An As-on-Se substitution (As_Se) (site 2 of 2) in TaW4S8Se2 [P1, #1] (1 out of 4) was studied in r²SCAN+D3(BJ) (remark: doubtful: the average over energy may be far from the value at the Fermi level itself, and can even change the other way), where its DOS near EF (about ±0.4 eV) equals 0.299 states/eV per atom.
Within r²SCAN+D3(BJ), BaMgAu2Ga [I-4m2, #119] is found to have a DOS near EF (about ±0.4 eV) of 0.505 states/eV per atom.
Within PBEsol, SrPtSn3 [Fmm2, #42] is found to have a DOS near EF (about ±0.4 eV) of 0.336 states/eV per atom.
Within r²SCAN+SOC, a neutral Zr vacancy (V_Zr) (site 1 of 5) in HfZr12Al3 [P4/mmm, #123] (32-atom host supercell) is found to have a DOS near EF (about ±0.4 eV) of 1.004 states/eV per atom.
A Zn-on-Ag substitution (Zn_Ag) (site 3 of 4) in Ag7Al [Pmmm, #47] (1 out of 28) was studied in r2SCAN, where its DOS near EF (about ±0.4 eV) equals 0.252 states/eV per atom.
Within HSE06, a Cd-on-In substitution (Cd_In) in LaIn2Sn [P4/mmm, #123] (1 out of 16) is found to have a DOS near EF (about ±0.4 eV) of 0.423 states/eV per atom.
Within vdW-DF-cx, a neutral Pd vacancy (V_Pd) (5-fold site) in Sr2Pd3AgBi4 [P-4m2, #115] (30-atom host supercell) is found to have a DOS near EF (about ±0.4 eV) of 0.467 states/eV per atom.
TaNb2W2Mo [Amm2, #38] was studied in r²SCAN+SOC, where its DOS near EF (about ±0.4 eV) equals 0.691 states/eV per atom.
Within LDA, a Fe-on-Si substitution (Fe_Si) in A15 Cr3Si (12.5% Fe doping) is found to have a DOS near EF (about ±0.4 eV) of 0.765 states/eV per atom, a spin polarization around the Fermi energy of -3.35 %, a net spin magnetic moment per cell of 1.889 μB and a largest local spin magnetic moment μ_spin of 1.407 μB.
FeRh2Co [I-4m2, #119] was studied in PBEsol, where its DOS near EF (about ±0.4 eV) equals 1.395 states/eV per atom, its spin polarization around the Fermi energy equals 4.07 % and its largest local spin magnetic moment μ_spin equals 2.580 μB.
Co7PdNi2 [P3m1, #156] was studied in LDA, where its DOS near EF (about ±0.4 eV) equals 1.111 states/eV per atom, its spin polarization around the Fermi energy equals -52.69 % and its largest local spin magnetic moment μ_spin equals 1.652 μB.
A neutral Ca vacancy (V_Ca) in Ca2Y2Au3 [R-3m, #166] (28-atom host supercell) was studied in PBEsol, where its DOS near EF (about ±0.4 eV) equals 0.764 states/eV per atom.
Sc2IrNi2Pt [C2/m, #12] was studied in HSE06, where its DOS near EF (about ±0.4 eV) equals 0.608 states/eV per atom, its Voigt–Reuss–Hill shear modulus equals 71.50 GPa, its Young's modulus (Voigt–Reuss–Hill average) equals 190.0 GPa, its largest normal-mode wavenumber at the simulation cell's Brillouin-zone center equals 328.9 cm-1, its νH equals 0.329 and its longitudinal acoustic velocity (polycrystalline average) equals 5.069 km/s.
Within MS0, a neutral B vacancy in Ir3B2 [Fdd2] (30-atom cell) is found to have a DOS near EF (about ±0.4 eV) of 0.657 states/eV per atom.
Within HSE06, a Mo-on-Ta substitution (Mo_Ta) in θ-TaN (1 out of 18) is found to have a DOS near EF (about ±0.4 eV) of 0.065 states/eV per atom.
Zr substituting for Ta (16-fold site) in Ta [P63/mmc] (1 in 36) was studied in rev-vdW-DF2, where its DOS near EF (about ±0.4 eV) equals 0.828 states/eV per atom.
An As-on-Ge substitution (As_Ge) in TaNbGe [Pnma, #62] (1 out of 8) was studied in HISS, where its DOS near EF (about ±0.4 eV) equals 0.293 states/eV per atom.
A neutral S vacancy (V_S) (site 2 of 4) in TaW2S4Se2 [Cm, #8] (27-atom host supercell) was studied in LDA, where its DOS near EF (about ±0.4 eV) equals 0.362 states/eV per atom.
Within optB86b-vdW, Au substituting for Ir in L12 TiIr3 [Pm-3m] (1 in 24) is found to have a DOS near EF (about ±0.4 eV) of 0.700 states/eV per atom.
A neutral Ir vacancy (Vac_Ir) (site 1 of 2) in VCrIr6 [P-6m2, #187] (24-atom host supercell) was studied in r2SCAN, where its DOS near EF (about ±0.4 eV) equals 0.663 states/eV per atom.
A neutral Zr vacancy (next to 3 C and 3 N) in Hf2Zr3C2N3 [Cm] (30-atom cell) was studied in r²SCAN+SOC, where its DOS near EF (about ±0.4 eV) equals 0.214 states/eV per atom.
Neutral antisite Ni on the Co sublattice (Ni_Co) (next to 6 Co, 1 Mo, 2 Ni and 3 Ti) in Ti2MoCo6Ni3 [R3m, #160] (36-atom host supercell) was studied in r2SCAN (remark: doubtful: the cells may be in different spin or electronic states, so their differences needn't come from the stated change), where its DOS near EF (about ±0.4 eV) equals 0.569 states/eV per atom and its net spin magnetic moment per cell equals 10.31 μB.
A Ge-on-Ga substitution (Ge_Ga) (14-fold site) in YRuGa3 [Pm-3m, #221] (1 out of 18) was studied in r²SCAN+rVV10, where its DOS near EF (about ±0.4 eV) equals 0.372 states/eV per atom.
Neutral H at an interstitial site (H_i) in antifluorite K2OsBr6 (36-atom host supercell) was studied in PBEsol (remark: doubtful: the cell isn't fully relaxed), where its DOS near EF (about ±0.4 eV) equals 0.443 states/eV per atom, its spin polarization around the Fermi energy equals -62.29 %, its net spin magnetic moment per cell equals 9 μB and its largest local spin magnetic moment μ_spin equals 1.457 μB.
Sc2NO [C2/c, #15] was studied in r²SCAN+rVV10, where its DOS near EF (about ±0.4 eV) equals 0.257 states/eV per atom.
half-Heusler MgNiSb was studied in HSE06, where its DOS near EF (about ±0.4 eV) equals 0.366 states/eV per atom.
Within MS-B86bl, a Zn-on-Pd substitution (Zn_Pd) in Rh7Pd [Fm-3m, #225] (1 out of 4) is found to have a DOS near EF (about ±0.4 eV) of 1.383 states/eV per atom.
Neutral interstitial Te (Te_i) in Pd2SbTe3 [P-3, #147] (36-atom host supercell) was studied in MS-B86bl, where its DOS near EF (about ±0.4 eV) equals 0.516 states/eV per atom.
RuNi4Si10 [C2/m, #12] was studied in r²SCAN-L, where its DOS near EF (about ±0.4 eV) equals 0.260 states/eV per atom.
Within r²SCAN+D3(BJ), a neutral Si vacancy (V_Si) in MoSi [P4/nmm, #129] (32-atom host supercell) is found to have a DOS near EF (about ±0.4 eV) of 0.369 states/eV per atom.
Within PBEsol, NbO [Pm-3m] is found to have a DOS near EF (about ±0.4 eV) of 0.401 states/eV per atom.
Within PBEsol, Fe2Pt5Ni3 [P4/mmm, #123] is found to have a DOS near EF (about ±0.4 eV) of 1.252 states/eV per atom, a spin polarization around the Fermi energy of -28.07 % and a largest local spin magnetic moment μ_spin of 2.907 μB.